Calculations on Sr2IrPt (space group R3m) with GGA-PBEsol yield a density of states within about 0.2 eV of the Fermi level of 0.800 states/eV per atom and a mean Fermi velocity of 2.933 10⁵ m/s. Calculations on orthorhombic Cd$_2$Hg$_3$S$_2$Te$_3$ (space group Imm2, orthorhombic) (at a pressure of 6 GPa) with r²SCAN yield a density of states within about 0.2 eV of the Fermi level of 0.317 states/eV per atom. With PBEsol+SOC, we obtain for CsCl-type RuAl a density of states within about 0.2 eV of the Fermi level of 0.772 states/eV per atom and a mean Fermi velocity of 5.594 10⁵ m/s. Calculations on 2H-NbSe$_2$ (under uniaxial strain of +3% in the [1$\bar{1}$00] direction) with LDA yield a density of states within about 0.2 eV of the Fermi level of 0.976 states/eV per atom. With HSE, we obtain for cubic ZrTa$_3$ (space group Fm$\bar{3}$m, cubic) a density of states within about 0.2 eV of the Fermi level of 1.174 states/eV per atom and a mean Fermi velocity of 5.524 10⁵ m/s. Calculations on cubic Ti$_7$Co (space group Im$\bar{3}$m, cubic) with r2SCAN+rVV10 yield a density of states within about 0.2 eV of the Fermi level of 1.780 states/eV per atom. Calculations on tetragonal HfTa$_4$W$_5$ (space group P4/mmm, tetragonal) ([100], [001] shear strain component = +3.6%) with MS-B86bl yield a density of states within about 0.2 eV of the Fermi level of 0.878 states/eV per atom. With r²SCAN, we obtain for hexagonal Co$_2$In (space group P6$_3$/mmc, hexagonal) a density of states within about 0.2 eV of the Fermi level of 0.894 states/eV per atom, a spin polarisation near the Fermi level of -69.60 % and a largest spin moment on one atom of 2.017 μB. Calculations on MgYRh2Sn2 (space group P-3m1) (on the lattice of MgYRh2Ge2) with LDA yield a density of states within about 0.2 eV of the Fermi level of 0.408 states/eV per atom. With r²SCAN, we obtain for trigonal MgHg$_2$SSe$_2$ (space group P3m1, trigonal) a density of states within about 0.2 eV of the Fermi level of 0.343 states/eV per atom. With HSE12, we obtain for tetragonal TiTa$_2$Mo$_5$ (space group I4/mmm, tetragonal) (under uniaxial strain of +1.6% in the [110] direction) a density of states within about 0.2 eV of the Fermi level of 0.555 states/eV per atom. Calculations on orthorhombic Zr$_2$CoPd$_3$Ge$_3$ (space group Amm2, orthorhombic) with SOGGA yield a density of states within about 0.2 eV of the Fermi level of 0.642 states/eV per atom. With r²SCAN, we obtain for tetragonal Cr$_2$Rh$_3$ (space group I4/mmm, tetragonal) ([110], [001] shear strain component = +4.5%) a density of states within about 0.2 eV of the Fermi level of 0.927 states/eV per atom, an energy relative to the unstrained cell of 13.62 meV/atom and a shear stress of 7.431 GPa. Calculations on Mg7Sn (space group Fm-3m) with GGA-PBEsol yield a density of states within about 0.2 eV of the Fermi level of 0.389 states/eV per atom. Calculations on VPtAl (space group P63/mmc) with vdW-DF-cx yield a density of states within about 0.2 eV of the Fermi level of 1.078 states/eV per atom and a largest spin moment on one atom of 0.001 μB. With r2SCAN+D3(BJ), we obtain for tetragonal Ca$_3$YPt$_4$ (space group I4/mmm, tetragonal) (ε = +1.5% along [001], all other strain components zero) a density of states within about 0.2 eV of the Fermi level of 0.300 states/eV per atom, an energy relative to the unstrained cell of 1.999 meV/atom and a uniaxial stress, positive in tension of 2.036 GPa. Calculations on trigonal ZrTaSTe$_3$ (space group P3m1, trigonal) ((0001)-plane biaxial strain: -3%) with SCAN+rVV10 yield a density of states within about 0.2 eV of the Fermi level of 0.615 states/eV per atom and a mean in-plane stress, positive in tension of -2.800 GPa. Calculations on rhombohedral CoPd$_2$PtTe$_6$ (space group R$\bar{3}$, rhombohedral) with r2SCAN+rVV10 yield a density of states within about 0.2 eV of the Fermi level of 0.458 states/eV per atom. With v2-sregTM, we obtain for tetragonal Fe$_6$PtGe (space group P4/mmm, tetragonal) a density of states within about 0.2 eV of the Fermi level of 0.758 states/eV per atom, a spin polarisation near the Fermi level of -15.49 % and a largest spin moment on one atom of 2.429 μB. With r²SCAN, we obtain for trigonal Ti$_3$Ta$_2$AlC$_2$ (space group P3m1, trigonal) a density of states within about 0.2 eV of the Fermi level of 0.649 states/eV per atom. Calculations on trigonal Mg$_2$Y$_3$Sn (space group P$\bar{3}$m1, trigonal) with GGA-PBEsol yield a density of states within about 0.2 eV of the Fermi level of 0.741 states/eV per atom. With GGA-PBEsol, we obtain for tetragonal LaZr$_2$Ir$_2$ (space group I4/mmm, tetragonal) a density of states within about 0.2 eV of the Fermi level of 0.736 states/eV per atom. Calculations on tetragonal SrPdAl$_3$ (space group I4mm, tetragonal) with AM05 yield a density of states within about 0.2 eV of the Fermi level of 0.445 states/eV per atom. Calculations on MgY2Ni4Si3 (space group P-4m2) with r²SCAN yield a density of states within about 0.2 eV of the Fermi level of 0.564 states/eV per atom. Calculations on orthorhombic Pt$_6$Ag$_2$Zn (space group Fmmm, orthorhombic) (+3.6% biaxial strain in (001), no Poisson relaxation) with r2SCAN+SOC yield a density of states within about 0.2 eV of the Fermi level of 0.873 states/eV per atom. With LDA, we obtain for monoclinic TiNiCu$_2$ (space group P2$_1$/m, monoclinic) a density of states within about 0.2 eV of the Fermi level of 0.700 states/eV per atom. With r²SCAN, we obtain for Mn2Mo3Pt2Ni3 (space group P4/mmm) (+2% biaxial strain in the (110) plane) (remark: doubtful: the cells may be in different spin or electronic states, so their differences needn't come from the stated change) a density of states within about 0.2 eV of the Fermi level of 0.676 states/eV per atom and a spin polarisation near the Fermi level of 1.75 %. Calculations on tetragonal Nb$_8$Mo (space group I4/mmm, tetragonal) with r²SCAN yield a density of states within about 0.2 eV of the Fermi level of 1.238 states/eV per atom, a shear modulus (Hill average) of 22.05 GPa, a Young's modulus (Hill average) of 63.60 GPa, an elastic constant C11 of 268.4 GPa, an elastic constant C12 of 139.4 GPa and an elastic constant C13 of 142.2 GPa. With HSE, we obtain for trigonal Pd$_3$CuIn$_2$ (space group P3m1, trigonal) (remark: doubtful) a density of states within about 0.2 eV of the Fermi level of 0.327 states/eV per atom. Calculations on tetragonal Pd$_2$AgSb (space group P4/mmm, tetragonal) with MS0 yield a density of states within about 0.2 eV of the Fermi level of 0.409 states/eV per atom and a mean Fermi velocity of 7.082 10⁵ m/s. Calculations on hexagonal Ti$_2$AlN (space group P6$_3$/mmc, hexagonal) (under uniaxial strain of -0.8% in the [0001] direction) with GGA-PBEsol yield a density of states within about 0.2 eV of the Fermi level of 0.459 states/eV per atom, an energy relative to the unstrained cell of 0.625 meV/atom and a uniaxial stress, positive in tension of -2.055 GPa. With LAK, we obtain for cubic CrAl (space group Pm$\bar{3}$m, cubic) (remark: not the ground state) a density of states within about 0.2 eV of the Fermi level of 0.288 states/eV per atom, a mean Fermi velocity of 4.719 10⁵ m/s, a spin polarisation near the Fermi level of -62.11 % and a largest spin moment on one atom of 2.938 μB.